DFT results

Sn5Cd2Se3Te4 (space group Imm2), lattice fixed to that of Sn5Zn2Se3Te4
functional: DFT-PBEsol
average nearest-neighbor distance: 2.921 Å
mean distance between the cadmium site and the 6 closest atoms: 2.922 Å

MnIrO4 (space group P21)
functional: vdW-DF-cx
electronic DOS in a window of about ±0.4 eV centered on the Fermi energy: 0.516 states/eV per atom
spin polarisation of the electronic states near the Fermi level: 24.11 %
largest atomic spin magnetic moment: 2.861 μB